We ran DFT (PBEsol) on a neutral Ir-on-Cu antisite defect in IrCuAl<sub>2</sub> in Fm-3m (32-atom supercell, referenced to the pure elements) and found that its formation enthalpy is -1.57 eV.

We ran DFT-LDA on the (11-20) Cs<sub>2</sub>LiIrBr<sub>6</sub> surface in P-3m1 (11.2 Å thick) and found that its VBM depth below vacuum is 5.25 eV.

When ordered Cs<sub>0.5</sub>Rb<sub>0.5</sub>CdP in P-3m1 is calculated with DFT-LDA, the lowest zone-center optical phonon frequency (negative if imaginary) is 48.36 cm-1.

We ran HSE06 hybrid DFT on the (100) In<sub>2</sub>STe<sub>2</sub> surface in Imm2 (4.4 Å thick) and found that its mean nearest-neighbor separation is 2.519 Å, its film thickness measured between the outermost atomic centers is 2.597 Å and its smallest interatomic separation is 2.389 Å.

When RhNiP in P4/nmm is calculated with BEEF-vdW, the heat of formation is -0.64 eV per atom.

When Y<sub>2</sub>ScAg in P4/mmm is calculated with MS-PBEl, the mean density of states in a window of roughly ±0.4 eV centred on E<sub>F</sub> is 1.430 states/eV per atom.

When the (110) surface of Ba2YNbO6 in Fm-3m (5.9 Å film) is calculated with AM05, the electron affinity (EA) is 1.95 eV.

When a (100) film of Hf5In2 (about 13 Å thick ({211} on the underlying cubic axes)) is calculated with DFT (PBEsol), the E<sub>vac</sub> − E<sub>F</sub> is 3.77 eV.

We ran DFT-LDA on a neutral Se-on-Cd antisite defect (site 3 of 4) in ordered Cd<sub>0.8</sub>Zn<sub>0.2</sub>S<sub>0.8</sub>Se<sub>0.2</sub> in Cm (30-atom supercell, referenced to the pure elements) (remark: doubtful: it includes the strain energy of another functional's geometry) and found that its formation enthalpy is 2.70 eV.

We ran DFT (PBEsol) on the (010) TmSeO<sub>3</sub>Cl surface in Pnma (6.9 Å thick) and found that its electron affinity (EA) is 6.72 eV.

We ran r2SCAN meta-GGA on the (10-10) Ca<sub>2</sub>PdAl<sub>3</sub> surface in P6<sub>3</sub>/mmc (9.7 Å thick) and found that its mean density of states in a window of roughly ±0.2 eV centred on E<sub>F</sub> is 0.467 states/eV per atom.

When the (11-20) Mg<sub>2</sub>PdAl surface in P6<sub>3</sub>/mmc (10.9 Å thick) is calculated with DFT (PBEsol), the surface energy σ is 1.25 J/m^2.

We ran vdW-DF2 on MoCu4Ni3 in Pmm2 and found that its mean density of states in a window of roughly ±0.4 eV centred on E<sub>F</sub> is 1.032 states/eV per atom.

We ran HSE06 hybrid DFT on the (110) TaPdZn<sub>2</sub> surface in P4/mmm (4.1 Å thick) (remark: doubtful: the k-mesh, or the interpolation on it, may be too coarse) and found that its E<sub>vac</sub> − E<sub>F</sub> is 4.26 eV.

We ran DFT (PBEsol) on a (10-11) film of Ta6Al7 (about 13 Å thick, with Ga for the outermost Al) and found that its mean density of states in a window of roughly ±0.2 eV centred on E<sub>F</sub> is 0.620 states/eV per atom.

We ran r2SCAN meta-GGA on Sn substituting for Sb (4-fold site) in La<sub>2</sub>IrNi<sub>4</sub>Sb<sub>3</sub> in P-4m2 (Sn doping level: 16.7%) and found that its mean density of states in a window of roughly ±0.4 eV centred on E<sub>F</sub> is 0.875 states/eV per atom.

When the (110) Sr<sub>2</sub>Mn<sub>2</sub>SnO<sub>8</sub> surface in C2/m (15.5 Å thick) is calculated with HSE06 hybrid DFT, the surface energy σ is 0.80 J/m^2.

When a neutral Cu-on-Ag antisite defect (next to 6 Ag, 2 Al and 4 Cu) in Ag<sub>2</sub>CuAl<sub>2</sub> in Imm2 (35-atom host supercell) is calculated with r2SCAN meta-GGA, the mean density of states in a window of roughly ±0.4 eV centred on E<sub>F</sub> is 0.295 states/eV per atom.

When the (100) surface of Rb2N3I in P4/mbm (6.2 Å film) is calculated with r2SCAN meta-GGA, the electron affinity (EA) is 1.04 eV.

When the (11-20) Pt<sub>2</sub>NiGe<sub>4</sub> surface in R-3m (9.8 Å thick) is calculated with DFT (PBEsol), the computed electronic band gap is 0.00 eV.

When Cd2Ir2AlSn3 in Cm is calculated with DFT (PBEsol), the computed electronic band gap is 0.00 eV.

We ran DFT-LDA on Ta<sub>3</sub>Mo in I4/mmm and found that its mean density of states in a window of roughly ±0.2 eV centred on E<sub>F</sub> is 1.043 states/eV per atom.

When Co<sub>6</sub>Cu<sub>2</sub>AgAl<sub>6</sub> in Fmmm is calculated with PBEsol+DMFT, the computed electronic band gap is 0.00 eV.

When a neutral Pd-on-Y antisite defect in YPdBC in P4/nmm (32-atom supercell, referenced to the pure elements) is calculated with r2SCAN meta-GGA, the formation enthalpy is 4.97 eV.

When Y substituting for Np in neptunium dioxide (NpO<sub>2</sub>) in Fm-3m (1 out of 8) is calculated with DFT (PBEsol), the computed gap between the highest occupied and lowest unoccupied levels is 0.000 eV.

We ran DFT (PBEsol) on Pb<sub>2</sub>SnSeTe<sub>2</sub> in P3m1 (remark: without LO-TO splitting) and found that its ω<sub>max</sub>(Γ) is 133 cm-1.

When a two-dimensional (2D) nanosheet of IrPt<sub>2</sub>S<sub>6</sub> in C2/m (layer count 2) is calculated with rev-vdW-DF2, the cleavage energy E<sub>cl</sub> is 0.47 J/m^2.

When CaMnIrGe<sub>2</sub> in I-4m2 is calculated with DFT-LDA (remark: doubtful: it includes the strain energy of another functional's geometry), the heat of formation is -0.52 eV per atom.

We ran DFT (PBEsol) on In substituting for Au in LaAuBi in P6<sub>3</sub>/mmc (1 out of 12) and found that its substitutional energy is 1.30 eV.

When Li<sub>2</sub>ReBr<sub>6</sub> in P-31m is calculated with r²SCAN+rVV10 (remark: not the ground state), the heat of formation is -1.23 eV per atom.

When Ir substituting for Co (site 1 of 2) in Co<sub>3</sub>C<sub>2</sub>Se<sub>2</sub>O<sub>10</sub> in C2/m (1 out of 6) is calculated with PBEsol0, the computed largest energy gap near the Fermi level is 2.188 eV, the computed gap between the highest occupied and lowest unoccupied levels is 0.539 eV, the total magnetic moment per cell is 14 Bohr magnetons and the max. atomic spin moment m<sub>s</sub> is 2.690 Bohr magnetons.

When Ba2CN2BrI in Cm is calculated with DFT (PBEsol), the computed largest energy gap near the Fermi level is 3.852 eV and the computed gap between the highest occupied and lowest unoccupied levels is 3.852 eV.